Simulation summary

Within DFT-r2SCAN, the point defect Pt_{Zn} in B4 zinc oxide (Pt off-site (neutral, 2 unpaired electrons)) (remark: rough, as an atom is too loosely held to be harmonic) is found to have an on-site force constant of Pt along the softest direction of 8.5 eV/Å², a Pt self-force constant in the principal direction of intermediate stiffness of 9.0 eV/Å² and a Pt self-force constant along the stiffest principal axis of 16.3 eV/Å².